Calculated properties

In₃K₂CsCl₆ in C2/m; r2SCAN+rVV10 shifted to the HSE06 gap; n(0) 1.87; ε_inf 3.51; real part of the complex refractive index at 589 nm 1.94; static electronic birefringence 0.020; Δn at 589 nm 0.023; constringence 17
RhPbIO₆ in P312; r2SCAN shifted to the HSE06 gap+SOC; n(0) 2.29; ε_inf 5.26; real part of the complex refractive index at 589 nm 2.43; static electronic birefringence 0.152; Δn at 589 nm 0.204; E_onset (direct absorption, α = 1/μm) 2.75 eV
CrNiTlCl₆ in P312; r2SCAN+U+rVV10 shifted to the HSE06 gap; n(0) 1.93; ε_inf 3.72; real part of the complex refractive index at 589 nm 1.99; static electronic birefringence 0.016; Δn at 589 nm 0.020; constringence 18
InYBa₃S₆ in R3̄c; r2SCAN+rVV10 shifted to the HSE06 gap; n(0) 2.32; ε_inf 5.40; real part of the complex refractive index at 589 nm 2.44; static electronic birefringence 0.080; Δn at 589 nm 0.105; constringence 15
Pu₂LaCs₃S₆ in C2/m; r2SCAN+rVV10 shifted to the HSE06 gap; n(0) 2.13; ε_inf 4.54; real part of the complex refractive index at 589 nm 2.24; static electronic birefringence 0.146; Δn at 589 nm 0.215; E_onset (direct absorption, α = 1/μm) 2.59 eV
Sn₂MnSr₃O₉ in P3̄m1; r2SCAN+U shifted to the HSE06 gap; n(0) 2.09; ε_inf 4.36; real part of the complex refractive index at 589 nm 2.17; static electronic birefringence 0.003; Δn at 589 nm 0.009; constringence 16
C₁₄H₆CoKN₂O₈ in I4₁/a; r2SCAN+rVV10 shifted to the HSE06 gap; n(0) 1.82; ε_inf 3.30; real part of the complex refractive index at 589 nm 1.86; static electronic birefringence 0.153; Δn at 589 nm 0.167; constringence 26
AuCuNa₄P₂ in C2/m; r2SCAN shifted to the HSE06 gap; n(0) 3.16; ε_inf 9.99; real part of the complex refractive index at 589 nm 2.41; static electronic birefringence 1.296; Δn at 589 nm 2.016; E_onset (direct absorption, α = 1/μm) 1.34 eV
AgSiBO₄ in I4̄; r2SCAN shifted to the HSE06 gap; n(0) 1.69; ε_inf 2.87; real part of the complex refractive index at 589 nm 1.71; static electronic birefringence 0.008; Δn at 589 nm 0.008; constringence 69
AgBaF₅ in P1̄; r2SCAN shifted to the HSE06 gap; n(0) 1.74; ε_inf 3.01; real part of the complex refractive index at 589 nm 1.79; static electronic birefringence 0.332; Δn at 589 nm 0.392; constringence 14
Bi₂S₃O₁₂ in C2/c; r2SCAN shifted to the HSE06 gap+SOC; n(0) 1.71; ε_inf 2.92; real part of the complex refractive index at 589 nm 1.74; static electronic birefringence 0.024; Δn at 589 nm 0.026; constringence 29
TlSrLaCuO5 in P4mm; r2SCAN shifted to the HSE06 gap; n(0) 2.40; ε_inf 5.76; real part of the complex refractive index at 589 nm 2.62; static electronic birefringence 0.187; Δn at 589 nm 0.149; E_onset (direct absorption, α = 1/μm) 2.79 eV
C₆H₁₄ClNO₃Zn in P1̄; r2SCAN+rVV10 shifted to the HSE06 gap; n(0) 1.61; ε_inf 2.60; real part of the complex refractive index at 589 nm 1.63; static electronic birefringence 0.046; Δn at 589 nm 0.048; constringence 65
C₇H₆N₄NiS₂ in P2₁/c; r2SCAN+rVV10 shifted to the HSE06 gap; n(0) 1.82; ε_inf 3.33; real part of the complex refractive index at 589 nm 1.88; static electronic birefringence 0.225; Δn at 589 nm 0.263; constringence 18
Ra₂CmOsO₆ in Fm3̄m; r2SCAN shifted to the HSE06 gap; n(0) 2.28; ε_inf 5.19; real part of the complex refractive index at 589 nm 2.44; E_onset (direct absorption, α = 1/μm) 2.54 eV; calculated blueshift of the absorption onset from the bandgap 0.78 eV; E_onset (direct absorption, α = 10/μm) 2.68 eV
NaRbSe₃ in Cmc2₁; r2SCAN+rVV10 shifted to the HSE06 gap; n(0) 2.32; ε_inf 5.40; real part of the complex refractive index at 589 nm 2.80; static electronic birefringence 0.685; Δn at 589 nm 0.991; E_onset (direct absorption, α = 1/μm) 1.88 eV
TaTiBa₂S₆ in R3̄m; r2SCAN shifted to the HSE06 gap; n(0) 3.44; ε_inf 11.9; real part of the complex refractive index at 589 nm 2.88; static electronic birefringence 0.824; Δn at 589 nm 1.232; E_onset (direct absorption, α = 1/μm) 0.95 eV
Al₂Ag₂TeS₃ in C2; r2SCAN shifted to the HSE06 gap; n(0) 2.40; ε_inf 5.75; real part of the complex refractive index at 589 nm 2.54; static electronic birefringence 0.082; Δn at 589 nm 0.092; E_onset (direct absorption, α = 1/μm) 2.79 eV
Tl2AtBr in R-3m; r2SCAN shifted to the HSE06 gap+SOC; n(0) 2.59; ε_inf 6.73; real part of the complex refractive index at 589 nm 3.11; static electronic birefringence 0.034; Δn at 589 nm 0.110; E_onset (direct absorption, α = 1/μm) 1.82 eV
Na2Tl2MnO6 in C2/m; r2SCAN shifted to the HSE06 gap; n(0) 2.21; ε_inf 4.90; real part of the complex refractive index at 589 nm 2.36; static electronic birefringence 0.342; Δn at 589 nm 0.434; E_onset (direct absorption, α = 1/μm) 2.94 eV
SrCrTeO6 in P-31c; r2SCAN shifted to the HSE06 gap; n(0) 1.93; ε_inf 3.72; real part of the complex refractive index at 589 nm 1.98; static electronic birefringence 0.162; Δn at 589 nm 0.199; constringence 18
NbBa₃As₃O in Pnma; r2SCAN+rVV10 shifted to the HSE06 gap; n(0) 2.76; ε_inf 7.63; real part of the complex refractive index at 589 nm 3.59; static electronic birefringence 0.413; Δn at 589 nm 0.952; E_onset (direct absorption, α = 1/μm) 1.78 eV
Mg₂K₂RbCl₇ in I4/mmm; r2SCAN+rVV10 shifted to the HSE06 gap; n(0) 1.64; ε_inf 2.70; real part of the complex refractive index at 589 nm 1.66; static electronic birefringence 0.000; Δn at 589 nm 0.000; constringence 51
C10H14O2 in P21/c; r2SCAN+rVV10 shifted to the HSE06 gap; n(0) 1.70; ε_inf 2.89; real part of the complex refractive index at 589 nm 1.74; static electronic birefringence 0.166; Δn at 589 nm 0.193; constringence 25